Mg4ZnS5 (space group C2/m) by HSE06@PBE → calculated widest gap near the Fermi level 2.902 eV, calculated gap between filled and empty levels 2.902 eV
monoclinic HfSnS$_{2}$Se$_{2}$ (space group P2/m), isolated sheet, 3 layers by PBE+D3(BJ) → calculated band gap 0.0 eV